DFT results

formula	symmetry	case	theory	remark	result
Cu3GeO4	Pmn21, orthorhombic	(010) facet, 10.9 Å slab	DFT (PBEsol)	doubtful: the average over energy may be far from the value at the Fermi level itself, and can even change the other way	average DOS within approximately ±0.2 eV of the Fermi level 0.532 states/eV per atom
Sc6NiZn5	Cmmm, orthorhombic	(010) facet, 6.9 Å slab	DFT (PBEsol)	-	average DOS within approximately ±0.2 eV of the Fermi level 1.143 states/eV per atom
YZn2Ga	P63/mmc, hexagonal	(10-10) facet, 7.4 Å slab	r2SCAN+D3(BJ)-ATM	-	average DOS within approximately ±0.2 eV of the Fermi level 0.442 states/eV per atom
SrNiSi2	-	(11-20) slab, approximately 10 Å thick, indexed in the unit cell of the ordered structure	r2SCAN meta-GGA	doubtful	average DOS within approximately ±0.2 eV of the Fermi level 0.462 states/eV per atom
Ti5IrGa2	I4/mmm, tetragonal	-	DFT (PBEsol)	-	average DOS within approximately ±0.2 eV of the Fermi level 0.666 states/eV per atom; polycrystalline shear modulus in the Voigt-Reuss-Hill approximation 68.73 GPa; modulus of elasticity (Hill average) 179.3 GPa; elastic stiffness constant C11 261.3 GPa; elastic stiffness constant C12 95.37 GPa; elastic stiffness constant C13 121.5 GPa
CV2	Pbcn, orthorhombic	(001) facet, 12.5 Å slab	DFT (PBEsol)	-	average DOS within approximately ±0.2 eV of the Fermi level 0.504 states/eV per atom
LiSrZnF6	P312, trigonal	(11-20) facet, 10.3 Å slab	r2SCAN+D4+SOC	-	average DOS within approximately ±0.2 eV of the Fermi level 0.918 states/eV per atom
TiZn	P4/mmm, tetragonal	(101) facet, 18.0 Å slab	MS-B86bl	-	average DOS within approximately ±0.2 eV of the Fermi level 1.143 states/eV per atom
ScZrSnC	P-6m2, hexagonal	(11-20) facet, 5.0 Å slab	r2SCAN meta-GGA	-	average DOS within approximately ±0.2 eV of the Fermi level 0.667 states/eV per atom
BaPtZn	P-6m2, hexagonal	(11-20) facet, 8.8 Å slab	DFT (PBEsol)	doubtful	average DOS within approximately ±0.2 eV of the Fermi level 0.416 states/eV per atom
LaPtAuAl2	-	(100) slab, about 9 Å thick, orientation given in the ordered crystal's axes, with gallium in place of the outermost aluminum	HSEsol	-	average DOS within approximately ±0.2 eV of the Fermi level 0.486 states/eV per atom
MgPd8	I4/mmm, tetragonal	(100) facet, 4.1 Å slab	r2SCAN+SOC	-	average DOS within approximately ±0.2 eV of the Fermi level 1.724 states/eV per atom
BaPt2Al2	P4/nmm	(100) surface, 6.6 Å film	MS1	doubtful	average DOS within approximately ±0.2 eV of the Fermi level 0.375 states/eV per atom
V3Ru	Fm-3m, cubic	-	mBEEF	-	average DOS within approximately ±0.2 eV of the Fermi level 0.587 states/eV per atom; mean Fermi speed 4.848 10⁵ m/s
W2CoNi	C2/m	(010) surface, 8.3 Å film	DFT (PBEsol)	-	average DOS within approximately ±0.2 eV of the Fermi level 1.248 states/eV per atom
YFe2Ge2	I4/mmm	-	HISS	doubtful: the run may have ended in a false, metastable or unconverged electronic or spin state	average DOS within approximately ±0.2 eV of the Fermi level 0.230 states/eV per atom; spin polarisation of the electronic states near the Fermi level 0.95 %; largest on-site spin moment 1.497 μB
La2PtAs2	P63/mmc, hexagonal	(10-10) facet, 15.0 Å slab	DFT (PBEsol)	-	average DOS within approximately ±0.2 eV of the Fermi level 0.294 states/eV per atom
Mo2CoNi2Si4	P-3m1, trigonal	(10-10) facet, 9.8 Å slab	HSE06 hybrid DFT	-	average DOS within approximately ±0.2 eV of the Fermi level 0.444 states/eV per atom
Mg2ScPd	F-43m, cubic	(110) facet, 9.4 Å slab	r2SCAN+rVV10	-	average DOS within approximately ±0.2 eV of the Fermi level 0.763 states/eV per atom
Ta3In	P4/mmm, tetragonal	(110) facet, 7.2 Å slab	BLYP	-	average DOS within approximately ±0.2 eV of the Fermi level 1.053 states/eV per atom
La6Te3SeS2	C2/m	(010) surface, 19.3 Å film	EV93	-	average DOS within approximately ±0.2 eV of the Fermi level 0.679 states/eV per atom
HfMoGe	Pnma, orthorhombic	(001) facet, 12.4 Å slab	r2SCAN+SOC	-	average DOS within approximately ±0.2 eV of the Fermi level 0.508 states/eV per atom
MgZnGa	P-6m2, hexagonal	(11-20) facet, 6.5 Å slab	r2SCAN+D3(BJ)	-	average DOS within approximately ±0.2 eV of the Fermi level 0.326 states/eV per atom
Y2PtSi	P21/m, monoclinic	(001) facet, 7.3 Å slab	HSE06 hybrid DFT	doubtful	average DOS within approximately ±0.2 eV of the Fermi level 0.193 states/eV per atom
MgCu2In	-	(110) slab, approximately 11 Å thick	BEEF-vdW	-	average DOS within approximately ±0.2 eV of the Fermi level 0.299 states/eV per atom
ScAu4	I4/m, tetragonal	(001) facet, 6.0 Å slab	r2SCAN meta-GGA	doubtful	average DOS within approximately ±0.2 eV of the Fermi level 0.409 states/eV per atom
NbIr2Cu	-	(100) slab, ~8 Å thick ({110} of the parent tetragonal lattice), outermost Cu replaced by Zn	r2SCAN meta-GGA	-	average DOS within approximately ±0.2 eV of the Fermi level 0.863 states/eV per atom
Zr2Ni2GeSb	I-42d	(110) surface, 8.4 Å film	r2SCAN+rVV10	-	average DOS within approximately ±0.2 eV of the Fermi level 0.590 states/eV per atom
hexagonal Ti3Sn	-	-	HSE06 hybrid DFT	-	average DOS within approximately ±0.2 eV of the Fermi level 0.795 states/eV per atom
InSn5	-	(010) slab, ~14 Å thick ({110} of the parent tetragonal lattice), outermost Sn replaced by Pb	rMGGAC	-	average DOS within approximately ±0.2 eV of the Fermi level 0.441 states/eV per atom
hcp Ag	P63/mmc, hexagonal	-	BEEF-vdW	-	average DOS within approximately ±0.2 eV of the Fermi level 0.282 states/eV per atom; mean Fermi speed 13.53 10⁵ m/s
Ir3Zn	I4/mmm	(100) surface, 5.7 Å film	vdW-DF	-	average DOS within approximately ±0.2 eV of the Fermi level 1.080 states/eV per atom